{"formula": "Ru", "sg": "No. 225", "case": "Se substituting for Ru at an intrinsic stacking fault (ISF) on (111)", "xc": "r2SCAN (VASP)", "Q_Bader(Se), site nearest the fault plane [e]": -0.3, "minimum Se–Ru separation for the site nearest the fault plane [angstrom]": 2.697, "off-center displacement of Se at the site closest to the fault plane [angstrom]": 0.05, "selenium Bader net charge away from the fault (bulk-like site) [e]": -0.4, "smallest selenium–ruthenium separation well away from the fault [angstrom]": 2.747, "distance of the Se atom from its ideal site in the bulk-like region far from the fault [angstrom]": 0.00}